Calculations on a two-dimensional (2D) nanosheet of monoclinic Ge₂I₆Sr [C2/m] (N = 2 layers) with rev-vdW-DF2 yield an E_vac − E_VBM of 6.31 eV.
Calculations on monoclinic Fe₂Ni₃Pt₂ [C2/m] with MACE-MPA-0 (machine-learned potential) yield an average volume per atom of 12.9 Å^3/atom.
Calculations on the (010) facet of monoclinic CuF₄Pb [C2/m] (8.6 Å slab) with HSE06 yield a CBM depth below vacuum of 5.40 eV.
Calculations on the neutral He interstitial in tetragonal Ba₈Bi₅Se [I-4] (28-atom supercell) with r2SCAN yield an average DOS within approximately ±0.4 eV of the Fermi level of 0.644 states/eV per atom.
Calculations on rhombohedral Cu₆Zn [R-3] with HSE06 (remark: doubtful: it includes the strain energy of another functional's geometry) yield a formation enthalpy of -0.04 eV per atom.
Calculations on a Mn-for-Al substitution in Heusler AlCu₂Ti (1 out of 8) with HSEsol yield an average DOS within approximately ±0.4 eV of the Fermi level of 0.294 states/eV per atom, a spin polarization P close to the Fermi level of -4.26 %, a total magnetization of the cell of 4.676 μB and a highest spin moment of any atom of 4.293 μB.
With HSE12s, we obtain for the (11-20) facet of rhombohedral AuFePt₂ [R-3m] (4.1 Å slab) a calculated band gap Eg of 0.00 eV.
Calculations on the neutral He interstitial in hexagonal CuGeSr [P-6m2] (24 atoms per supercell, pure elements as reference) with HSE06 (remark: doubtful: it includes the strain energy of another functional's geometry) yield an E_form of 0.91 eV.